Calculated properties

1. AlOY₃ (Pm3̄m): MACE-MPA-0 (machine-learned potential) formation energy from the elements -1.43 eV atom⁻¹
2. CaIrN (P42/mmc): HSE06 (remark: doubtful: it relaxed to a cell whose proportions differ from the given one's by over 8%) formation energy from the elements -0.62 eV atom⁻¹